Simulation summary

According to r2SCAN+rVV10 shifted to the HSE06 gap, C14H14O2S2 [P-1] has a static index of refraction (electronic only) of 1.85, a high-frequency dielectric constant of 3.42, a real part of the complex refractive index at 589 nm of 1.92, a static electronic birefringence of 0.418, a refractive-index anisotropy at 589 nm of 0.522 and a reciprocal dispersive power of 15.
According to r²SCAN, Fe3 S8 Ta2 [Pbam] has a volume of 19 Å³ per atom.
At the r²SCAN level, O6 Pb2 Pt1 Sr1 [P2_1/c] shows a colour parameter L* of 48, an a* coordinate in CIELAB color space of -4, a b* coordinate in CIELAB colour space of -9 and a C* value in CIELAB color space of 10.
At the r2SCAN+U level, Ca1 Mo2 O4 [Cm] shows a magnetization of 0.13 T.